Calculations on SnMoN2 [P2/m] with r2SCAN+rVV10 yield a net magnetization of 0.00 Bohr magnetons per atom. Calculations on Mo<sub>2</sub>WO<sub>7</sub> [P6<sub>3</sub>] with r2SCAN+rVV10 yield a net magnetization of 0.00 Bohr magnetons per atom. With r²SCAN, we obtain for RuNb2O6 [I4/mmm] (remark: the magnetic order is undecided) a net magnetization of 0.00 Bohr magnetons per atom. Calculations on Zn<sub>2</sub>LiO<sub>2</sub>F [Cmc2<sub>1</sub>] with r²SCAN yield a net magnetization of 0.00 Bohr magnetons per atom. With r2SCAN+rVV10, we obtain for La2ZnNiS6 [P21] a net magnetization of 0.00 Bohr magnetons per atom. With r²SCAN, we obtain for half-Heusler BiNiMg a net magnetization of 0.00 Bohr magnetons per atom. Calculations on V<sub>2</sub>GaInO<sub>6</sub> [Ibca] with r2SCAN+U yield a net magnetization of 0.00 Bohr magnetons per atom. Calculations on Sn<sub>12</sub>Rh<sub>4</sub>TiCa<sub>3</sub> [P4<sub>2</sub>/mcm] with r²SCAN (remark: the magnetic order is undecided) yield a net magnetization of 0.00 Bohr magnetons per atom.